Task: estimate the DFT-r2SCAN result for YW15Rh48 in Fmm2.
Answer: shear modulus G 145 GPa and Young modulus 374 GPa

Task: estimate the DFT-HSE06 result for the neodymium magnesium selenide Nd<sub>2</sub>MgSe<sub>4</sub> in Fd-3m, No. 227 (remark: 4f levels left out).
Answer: calculated E<sub>g</sub> (direct) 1.83 eV and calculated band gap including spin-orbit coupling 1.69 eV

Q: What does DFT-PBEsol give for the palladium selenide Pd<sub>7</sub>Se<sub>2</sub> in P2<sub>1</sub>/c, No. 14?
A: The theoretical density is 10.88 g cm⁻³, the signed distance to the hull of all other phases (positive above) is 10 meV/atom and the density of states at the Fermi level is 0.48 per eV per atom.

Task: estimate the DD-r2SCANH with spin-orbit coupling result for K2SnSe3 in Cmce.
Answer: calculated bandgap 2.89 eV

Q: What does PET-MAD, on structures that it relaxed and DFT didn't give for a (112)-oriented surface of intermetallic Ca<sub>2</sub>MgPd<sub>2</sub> in Immm, No. 71 (remark: on (112), next to Pd)?
A: The dissociative adsorption barrier of gas-phase H<sub>2</sub> (MLIP, on MLIP-relaxed structures) is 0.16 eV, the MLIP activation barrier E<sub>a</sub> for dissociation of adsorbed H<sub>2</sub> at MLIP-optimized geometries is 0.22 eV and the transition-state energy for H<sub>2</sub> dissociation (MLIP energies and geometries) is 0.16 eV.

Task: estimate the DFT-r2SCAN result for a (101)-oriented surface of gadolinium cobalt silicide GdCoSi in Pnma, No. 62.
Answer: γ<sub>surf</sub> 1.11 J m⁻²

Task: estimate the DFT-r2SCAN result for the terbium tungsten boride TbWB<sub>4</sub> in Pbam, No. 55.
Answer: formation enthalpy -0.65 eV/atom

Q: What does r2SCAN+U give for GaMoF6 in R-3?
A: The theoretical density is 4.56 g cm⁻³ and the signed distance to the hull of all other phases (positive above) is -5 meV/atom.